Computed values

Compound & Symmetry & Case & Theory & Result \\
\hline
W$_{4}$S$_{7}$Te & Cm & -1.6% axial strain in the [100] direction & vdW-DF2 & average electron effective mass 0.57 m_0 \\
D019 SnTi$_{3}$ & P6$_{3}$/mmc & - & optB88-vdW & DOS within ~0.2 eV of E$_{F}$ 1.097 states/eV per atom \\